Calculated properties

CsKH2S2 [Pm] by HSE => calculated band gap 4.05 eV
ScFe<sub>4</sub>Au [F-43m] by HSE => density of states within about 0.2 eV of the Fermi level 0.415 states/eV per atom, spin polarisation near the Fermi level -23.38 %, largest spin moment on one atom 3.006 μB
Li5H4F [C2/m] by r²SCAN => mean distance from the Li site to its 6 nearest neighbours 2.005 Å
TaNbWMo [F-43m] by GGA-PBEsol (remark: without LO-TO splitting) => highest zone-center phonon 243 cm⁻¹